compound  symmetry  case  method  remark  result
C on O's site with added F near the interface of amorphous Al2O3 on amorphous InGaZnO4  -  1.2 Å into the amorphous InGaZnO4 from interface 1  HSE  one site in one model  spin-only total magnetic moment of the supercell, charge state +2 1 Bohr magnetons; largest local magnetic moment by Hirshfeld analysis, on C, charge state +2 0.43 Bohr magnetons
monoclinic InGaZnO4 (indium gallium zinc oxide)  #10  Al_Ga–F_i pair, Ga and Zn ordered in rows, charge +2, spin 3/2, about C1 symmetry, nucleus: O with 1 Ga at 1.91 Å and 2 Zn at 2.04 Å, 5.87 Å from the atom with the most spin  r2SCAN on HSE06 geometries  in a test radical the isotropic part was over 25% off the all-electron value  isotropic hyperfine parameter a for ¹⁷O -26.5 MHz; ¹⁷O anisotropic HFCC A_aniso (A∥ = A_iso + 2A_aniso) -30.9 MHz
gas-phase reaction TaBr5 + HCl → TaBr4Cl + HBr  -  -  transition-state theory with Eckart tunneling on PW6B95-D3(BJ)//ωB97X-D3(BJ)  the same calculation in ωB97M-V missed its lab check on rates  log10(k_∞/cm³ molecule⁻¹ s⁻¹) at 100 °C -15.5; log10(k_∞/cm³ molecule⁻¹ s⁻¹) at 200 °C -15.0; log10(k_∞/cm³ molecule⁻¹ s⁻¹) at 300 °C -14.6; log10(k_∞/cm³ molecule⁻¹ s⁻¹) at 400 °C -14.3
cubic PtAl  #198  free-standing (100) slab, 0.24 nm thick,, 2 atomic layers, both surfaces Al/Pt-terminated and cut 0.92 Å above the next Al/Pt plane, T = 300 K, transport along the lower-conductivity in-plane <100> direction  PBEsol on rescaled r2SCAN geometries  not checked against measurements  ballistic conductance normalised to width 4.13 G₀/nm; ballistic conductance per unit cross-sectional area 1.31 ×10¹⁵ S/m²; ballistic conductance per area normalized to the bulk value 6.29; conductivity ratio σ/σ_bulk assuming equal, constant relaxation times 12.1
YAG (yttrium aluminium garnet)  -  C_Y, best-case growth conditions for incorporation, μ_C = 0 eV and μ_Y = -6.61 eV with the elemental standard states as zero  r2SCAN with HSE06 band edges  an unsure finite-size correction; not checked against measurements  formation energy (charge -3, Fermi level at VBM) 20.60 eV
organosilicate glass (SiCOH) with one methyl group to each Si (modelled as Si22C22O33H66)  -  reaction Si-O + HCl → Si-Cl + H-O of one molecule with one Si-O bond, at one 1.64 Å bond picked for a low transition state, with the attacked Si bonded to O at 1.61, O at 1.64, O at 1.64 and C at 1.84 Å, and the leaving O to 2 Si at an angle of 127° to the bond  r2SCAN+rVV10  this method missed its lab check on reaction energies; the glass is a bond-switching model  reaction energy ΔE referenced to the isolated molecule and the bare glass, negative if favorable 0.11 eV
the gas-phase reaction WMe6 + NH3 → WMe5(NH2) + CH4  -  -  r2SCAN-D4//PBE0-D3(BJ)  not checked against measurements; the barrier from the reactants' complex may be much higher  ΔH‡ (298 K), one step, relative to separated reactants 54.5 kJ/mol
clean Si-Co-Si trilayer-terminated CoSi2(111)  -  C atom (bonded to 2 O, and to Co of the surface) of intact adsorbed CO2, adsorbate coverage of 0.91 per nm²  PBEsol ΔSCF on r2SCAN+rVV10 geometries  not checked against measurements  ΔBE(C 1s) vs. C bonded to 2 O in gas-phase CO2, after adding the work function Φ of the adsorbate-free surface -5.51 eV